DFT results

According to SCAN+rVV10, Ta3VIr2Co4 in Amm2 (remark: doubtful: it includes the strain energy of another functional's geometry) has a mixing enthalpy with respect to P4/mbm Ta2IrCo2 and P4/mbm V2IrCo2 of 16.33 meV/atom.